DFT results

## InSiPS₂ (Cc, No. 9)
r²SCAN+rVV10 results
net magnetization: 0.00 μB/atom

## Ba3Ca5Si4 (Pm)
r²SCAN results
net magnetization: 0.00 μB/atom

## IrSb₂O₅ (C2/c, No. 15)
r²SCAN+rVV10 results
net magnetization: 0.00 μB/atom

## Mg₂CoO₄ (P4₁22, No. 91)
HSE06 results
net magnetization: 0.00 μB/atom

## VFe₂Ir (F-43m, No. 216)
r²SCAN results
net magnetization: 1.33 μB/atom

## Pd₃Ge₂O₅ (Pmn2₁, No. 31)
r²SCAN results
remark: the magnetic order is undecided
net magnetization: 0.00 μB/atom

## Ba₃Y₂P₄ (P-1, No. 2)
r²SCAN results
net magnetization: 0.00 μB/atom

## LiCaP (P-62m)
LAK results
net magnetization: 0.00 μB/atom

## Rh₂Nb₄O₁₅ (C2/c, No. 15)
r²SCAN results
net magnetization: 0.00 μB/atom

## Ni₂CuSi₂ (C2/m, No. 12)
r²SCAN results
net magnetization: 0.00 μB/atom

## Fe₂O₃ (Imma, No. 74)
r²SCAN+U results
net magnetization: 0.50 μB/atom
expt.: Fe2O3 (γ, spinel, Fd-3m): saturation moment per atom = 0.46 μB

## Bi2NbO5 (P2/c)
r²SCAN+rVV10 results
net magnetization: 0.00 μB/atom

## Ca₂InGaON₂ (Pnma, No. 62)
r²SCAN results
net magnetization: 0.00 μB/atom

## Al₂NbVTe₆ (P1, No. 1)
r²SCAN+rVV10 results
net magnetization: 0.00 μB/atom

## Ni₂Bi (Pmma, No. 51)
r²SCAN+rVV10 results
remark: the magnetic order is undecided
net magnetization: 0.45 μB/atom

## NbCu₄ (P6₃/mmc, No. 194)
r²SCAN results
net magnetization: 0.00 μB/atom